Simulation summary

Compound & Space group & Case & Functional & Remark & Isotropic hyperfine interaction with the ²⁹Si nucleus [MHz] & Silicon-29 dipolar hyperfine coupling constant (A∥ − A_iso)/2 [MHz] \\
\hline
4H-carborundum & - & Ag at the Si position, 4H polytype, charge -1, spin 1, on the hexagonal site of Si, about C3v symmetry, nucleus: Si with 4 C at 1.84 to 1.90 Å, 1.84 Å from the atom with the most spin, mean of 6 alike & r²SCAN on HSE06 geometries & the isotropic part lacks core polarization & 7.44 & -0.31 \\
diamond cubic Si & Fd-3m & interstitial Mg, charge +1, spin 1/2, about Td symmetry, nucleus: Si with 4 Si at 2.36 to 2.43 Å and 1 Mg at 2.78 Å, 2.78 Å from the atom with the most spin, mean of 6 alike & r²SCAN on HSE06 geometries & probably depends on the cell's size; sensitive to the k-mesh; rough, as it's sensitive to the k-mesh; the isotropic part lacks core polarization & -12.2 & 0.40 \\